{"compound": "FeV15Si8O56", "space_group": "R3", "method": "r²SCAN", "formation energy [eV per atom]": -2.50}